rev-vdW-DF2 predicts that a 2D sheet of thallium monofluoride-I (4L) has an electron effective mass of 0.33 m_e. PBE+D3(BJ) predicts that a 2D sheet of rhombohedral BiSbSeTe$_2$ [R3m] (1 monolayer) has an electron effective mass of 0.10 m_e. PBE gives MgSb2O6 [C2/m] an electron effective mass of 0.23 m_e. PBE+D3(BJ) gives a 2D sheet of rhombohedral bismuth(III) iodide (2L) an electron effective mass of 0.35 m_e.